DFT results

crystal; symmetry; system; functional; remark; result
TlIn4I5; R-3m; neutral In vacancy (site 1 of 2), 30-atom cell, from the pure elements; vdW-DF2; doubtful: it includes the strain energy of another functional's geometry; E_f 1.34 eV
Ti2Pd9Ge; P4/mmm; -; DFT (LDA); -; DOS near EF (about ±0.4 eV) 0.368 states/eV per atom
InGa2P3 (100); C2; 17.7 Å thick; PBEsol+D3(BJ); -; computed minimum direct energy gap 1.140 eV
CoNi3Au2Cu2N2; Fmmm; -; DFT-r2SCAN; -; ΔHf -0.02 eV atom⁻¹